First-principles data

Compound; System; Theory; Remark; Initial-state Zn 1s binding-energy shift (relative to its element's mean in the defect-free film) [eV]; Initial-state Zn 1s binding-energy shift (relative to the same atom without the defect) [eV]
amorphous oxide of Ga and Zn in the atomic ratio 1:2; "Zn atom (bonded to 4 O; to 5 O without the defect; 2.71 Å from the defect) at an O vacancy holding one H (charge -1; as H on metal; the missing O was bonded to 4 Zn; nearest metals Zn at 1.7 Å, Zn at 2.0 Å, Zn at 2.3 Å, Zn at 2.7 Å and Zn at 3.3 Å)"; r2SCAN meta-GGA; "not checked against measurements; a learned potential made the glass; it may ionize in a larger cell; metals trap two of the electrons, and in HSE06 such forms are almost never as stable as charge +1; includes a lasting rearrangement of the glass; without the cell's charged background, about 0.2 eV higher per unit of positive charge; with the core hole its sign may differ"; -0.09; 0.15